Calculated properties

Experiment gives unstrained Ta2Ge (phase not stated) a band gap of 0 eV (a metal, no gap). When Ta$_{2}$Ge [I4/mcm] (using the Hf$_{2}$Ge cell parameters) is calculated with HSE06, the calculated VBM–CBM gap is 0.00 eV.

We ran B3LYP on CaMg$_{3}$O$_{4}$ [Cmmm] and found that its calculated VBM–CBM gap is 6.27 eV.

When CsHBrI [Pm] is calculated with PBEsol, the static ε$_{r}$ is 7.0.

When Ru2CuAl3 [P3m1] is calculated with WC, the density of electronic states g(E) within roughly 0.2 eV on either side of the Fermi level is 0.560 states/eV per atom.

We ran HSE06 on ZnMgSr [P4/nmm] and found that its lowest optical phonon frequency at Γ (imaginary shown as negative) is 77.52 cm-1.

In experiments on HgO (Pnma), the band gap is 2.2 eV. We ran HISS on HgO [I4/m] and found that its calculated VBM–CBM gap is 2.57 eV.

When H$_{2}$As$_{2}$ZrO$_{6}$ [P$\bar{3}$m1] is calculated with r2SCAN+D3(BJ), the lowest optical phonon frequency at Γ (imaginary shown as negative) is -89.76 cm-1.

When GaAl$_{6}$P$_{3}$As$_{4}$ [R3m] is calculated with PET-OMat-S (machine-learned potential) (remark: without LO-TO splitting), the highest optical phonon frequency at Γ is 443 cm-1.

When Ga$_{2}$ZnSe$_{3}$S [Cm] is calculated with r2SCAN, the average volume per atom is 23.2 Å³/atom.

We ran PET-MAD-S 1.6+D3(BJ) (machine-learned potential) on Ga$_{2}$CuAuTe$_{4}$ [I$\bar{4}$2m] and found that its formation energy per atom is -0.28 eV per atom.

We ran HSE06 on AlW$_{5}$ [P4/mmm] (using the Cr$_{5}$Al cell parameters) and found that its density of electronic states g(E) within roughly 0.2 eV on either side of the Fermi level is 0.511 states/eV per atom.

We ran r2SCAN on SnInSb [P6$_{3}$mc] and found that its average volume per atom is 30.0 Å³/atom.

We ran HSE06 on HgCaO$_{2}$ [R$\bar{3}$m] (+3% axial strain in the [11$\bar{2}$0] direction) and found that its average volume per atom is 17.9 Å³/atom.

When RuNi3Si8 [Pm-3m] (+1.6% biaxial strain in the (001) plane) is calculated with r2SCAN, the density of electronic states g(E) within roughly 0.4 eV on either side of the Fermi level is 0.219 states/eV per atom and the avg. in-plane stress (+ = tension) is 2.465 GPa.

We ran GFN1-xTB (tight binding) on Ag2TeI4 [I4/m] (-1.6% biaxial strain in the (100) plane) and found that its lowest optical phonon frequency at Γ (imaginary shown as negative) is 37.59 cm-1.

When SnCu$_{2}$MgS$_{4}$ [I$\bar{4}$2m] is calculated with PBEsol, the average volume per atom is 20.2 Å³/atom.

We ran SevenNet-0 (machine-learned potential) on In$_{5}$NSb$_{4}$ [I$\bar{4}$] and found that its arithmetic mean of the Voigt and Reuss shear moduli is 12.88 GPa, its VRH Young's modulus is 35.27 GPa, its C$_{11}$ is 59.20 GPa, its C$_{12}$ is 35.63 GPa, its C$_{13}$ is 38.67 GPa and its C$_{33}$ is 59.76 GPa.

When Al$_{3}$NiLa [I4mm] is calculated with PBEsol, the B$_{0}$ is 92 GPa.

When Sc$_{3}$CaBa$_{4}$Sb$_{4}$ [I$\bar{4}$2m] is calculated with vdW-DF3-opt1, the average volume per atom is 32.5 Å³/atom.

We ran HSE06 on ZnPb$_{3}$STe$_{2}$Se [Pm] (-2.4% axial strain in the [001] direction) and found that its calculated minimum vertical band gap is 1.235 eV, its E$_{strain}$ is 1.544 meV per atom and its uniaxial stress (tension positive) is -0.666 GPa.

When Pt$_{5}$Pr [P6/mmm] is calculated with r2SCAN-L, the net spin moment is 0.35 μB/atom.

When Ga$_{2}$AlPAs$_{2}$ [I$\bar{4}$m2] is calculated with r2SCAN, the formation energy per atom is -0.53 eV per atom.

When ordered CaHg$_{0.5}$Zn$_{0.5}$Se$_{2}$ [R3m] is calculated with HSE06, the average volume per atom is 30.6 Å³/atom.

When half-Heusler PtTiGe (+1.5% axial strain in the [110] direction) is calculated with r2SCAN, the static ε$_{r}$ is 22.7.

When PbTiZn$_{2}$O$_{6}$ [R3] is calculated with N12, the formation energy per atom is -1.67 eV per atom.

We ran r2SCAN on SnV$_{3}$N [Pm$\bar{3}$m] (remark: without LO-TO splitting) and found that its highest optical phonon frequency at Γ is 617 cm-1.

We ran r2SCAN+D3(BJ)-ATM on V$_{2}$Ca$_{2}$O$_{7}$ [P$\bar{1}$] (+2% biaxial strain parallel to (001), zero out-of-plane strain) and found that its orientationally averaged electronic relative permittivity ε$_{r}$,∞ is 3.701 and its long-wavelength refractive index n$_{∞}$ averaged over polarisation directions is 1.924.

When Zn$_{2}$GaGe [R3m] is calculated with r2SCAN+SOC, the density of electronic states g(E) within roughly 0.2 eV on either side of the Fermi level is 0.354 states/eV per atom and the mean magnitude of the group velocity on the Fermi surface is 11.47 10⁵ m/s.

When BiZnAsSe [R3m] is calculated with optB88-vdW (remark: without LO-TO splitting), the highest optical phonon frequency at Γ is 218 cm-1.

When HRhS$_{2}$ [Pmn2$_{1}$] (+2% biaxial strain parallel to (010), zero out-of-plane strain) is calculated with vdW-DF-cx, the E$_{strain}$ is 7.147 meV per atom and the avg. in-plane stress (+ = tension) is 3.707 GPa.

When ordered Mg$_{0.2}$Zn$_{0.8}$Se [I$\bar{4}$] is calculated with r2SCAN, the average volume per atom is 23.4 Å³/atom.

When BiAgLi$_{2}$I$_{6}$ [R3] is calculated with PBEsol, the formation energy per atom is -0.88 eV per atom.